When interstitial Ni in 2H-MoSe2 in P63/mmc is calculated with DFT-HSE06, the dNN(Ni–Se) at q = +1 is 2.27 Å.

When Ni replacing Zn in zincblende ZnSe in F-43m, no. 216 is calculated with DD-RSH-CAM, the dNN(Ni–Se) at q = 0 is 2.47 Å and the distance of the Ni atom from the lattice site, charge 0 is 0.09 Å.